Computed values

cubic trinickel silicide [Pm-3m, cubic], Mn impurity, chemical potentials bounded by the elemental phases or spontaneous vacancy formation, competing compounds not considered
functional: PBEsol on r2SCAN geometries
remark: the same calculation in r2SCAN missed its lab check; this route is in doubt
equilibrium activation energy of diffusion by Ni vacancies, from its most stable site (Ni-rich): 3.25 eV
equilibrium activation energy of diffusion by Ni vacancies, from its most stable site (Si-rich): 2.09 eV

NiSi2 [Fm-3m], dissolved Ir, rich limits set by the pure elements or spontaneous vacancies, ignoring other compounds
functional: PBEsol on r2SCAN geometries
remark: the same calculation in r2SCAN missed its lab check; this route is in doubt
equilibrium activation energy of diffusion by Ni vacancies, from its most stable site (Ni-rich): 7.40 eV
equilibrium activation energy of diffusion by Ni vacancies, from its most stable site (Si-rich): 5.39 eV

trigonal Al3Ni2 [P-3m1, trigonal], Os impurity, chemical potentials bounded by the elemental phases or spontaneous vacancy formation, competing compounds not considered
functional: optB86b-vdW on r2SCAN geometries
remark: the same calculation in r2SCAN missed its lab check
equilibrium activation energy of diffusion by Ni vacancies, from its most stable site (Ni-rich): 4.71 eV
equilibrium activation energy of diffusion by Ni vacancies, from its most stable site (Al-rich): 3.17 eV

orthorhombic dinickel silicide [Pnma, orthorhombic], Co impurity, chemical potentials bounded by the elemental phases or spontaneous vacancy formation, competing compounds not considered
functional: optB86b-vdW on r2SCAN geometries
remark: the same calculation in r2SCAN missed its lab check
equilibrium activation energy of diffusion by Ni vacancies, from its most stable site (Ni-rich): 2.44 eV
equilibrium activation energy of diffusion by Ni vacancies, from its most stable site (Si-rich): 1.64 eV